Formula	Case	Method	Minimum adsorbate–surface N–Ru distance [Å]	N–H bond length in the adsorbate [Å]	Length of the N–N bond in the adsorbed state [Å]
NH2NH adsorbed on (10-15)-oriented ruthenium after prior adsorption of 1.8 C₅H₅ groups per nm²	surface cell area 1.69 nm²	rev-vdW-DF2	2.13	1.03	1.46